compound & space group & system & lab value & theory & remark & result \\
\hline
BaLaNiSbO$_{6}$ & Cm & at 4 GPa & - & PBEsol & doubtful & hole mass (harmonic mean over directions) 1.513 m_e \\
SnVS$_{3}$Se & Pm & - & - & BEEF-vdW & - & net magnetic moment 0.15 μB per atom \\
Li$_{8}$SnSiO$_{8}$ & Amm2 & - & - & GW (G0W0 from HSE06) & - & computed smallest direct gap 6.860 eV \\
CH$_{6}$F$_{6}$N$_{3}$Sb & R-3m & - & - & LDA & doubtful & hole mass (harmonic mean over directions) 6.314 m_e \\
BaIn$_{2}$O$_{4}$ (barium indium oxide) & R-3m & - & - & r²SCAN+rVV10 & - & mean electron effective mass 0.40 electron masses \\
chalcopyrite CuAlS$_{2}$ & I-42d & under biaxial strain of -1% in the (110) plane & unstrained CuAlS2 (chalcopyrite, I-42d): band gap = 3.5 eV (direct) & HSE06 & - & computed smallest direct gap 3.106 eV; median energy of the optical transitions 7.887 eV \\
cotunnite (PbCl$_{2}$) & Pnma & sheared by +1.5% between the [010] and [100] axes & unstrained PbCl2 (orthorhombic, Pnma): band gap = 4.86 eV (5 K, from n=1 and n=2 excitons, assumed hydrogenic, exciton series) & HSE06 & - & computed band gap 4.85 eV \\
MgGeTeO$_{6}$ & P312 & - & - & SevenNet-l3i5 (machine-learned potential) & - & bulk modulus 113 GPa \\